hybrid DFT (HSE06) run on diamond cubic Si in Fd-3m, cubic, Ti interstitial defect, charge +2, spin 1, about C3v symmetry, nucleus: Si with 4 Si at 2.34 to 2.36 Å, 4.82 Å from the atom with the most spin, mean of 3 alike finished: Voronoi spin population of the atom = 0.010 electrons, s contribution to the site's PAW-sphere spin magnetisation = 0.003 electrons, site-projected net spin of p character (PAW sphere) = 0.003 electrons, integrated d spin density inside the atomic PAW sphere = 0.001 electrons
PBEsol on HSE06 geometries run on alpha-quartz SiO2, Fe replacing Si, charge 0, spin 2, about C2 symmetry, nucleus: Si with 4 O at 1.61 to 1.62 Å, 3.13 Å from the atom with the most spin, mean of 2 alike finished: Voronoi spin population of the atom = 0.017 electrons
r2SCAN on HSE06 geometries run on monoclinic HfO2 in P21/c, N on O's site next to interstitial H, charge -1, spin 1/2, on the O site with 3 Hf at a mean 2.08 Å, about C1 symmetry, nucleus: Hf with 7 O at 2.08 to 2.25 Å, 3.26 Å from the atom with the most spin (remark: this charge is never the stable one) finished: Voronoi spin population of the atom = 0.156 electrons
DD-PBE0 on HSE06 geometries run on beta-Si3N4 in P63/m, interstitial O, charge +1, spin 1/2, about C1 symmetry, nucleus: Si with 4 N at 1.69 to 1.80 Å, 1.8 Å from the atom with the most spin, the higher in isotropic coupling's size of 2 such finished: Voronoi spin population of the atom = -0.005 electrons